DFT results

cubic niobium-three-tin by r2SCAN -> a 5.304 angstrom, density 8.847 g/cc, average nearest-neighbor distance ⟨d_NN⟩ 2.730 angstrom, Sn–neighbour distance averaged over the 12 closest atoms 2.965 angstrom; vs measured: a = 5.289 Å (Cr3Si type, 75 at.% Nb), density = 8.95 g/cm³ (Cr3Si type)
HfSTe, sheet, two layers, turned 180°, S over Hf by LDA (VWN) -> D(E) averaged from about 0.2 eV below to about 0.2 eV above E_F 0.331 states/eV per atom
ZrS2 (zirconium disulphide), 2D sheet by HSE06 -> E_vac − E_CBM 5.15 eV
rhombohedral AlGaP2 (R3m) by PBE -> cell volume per atom 20.9 A^3/atom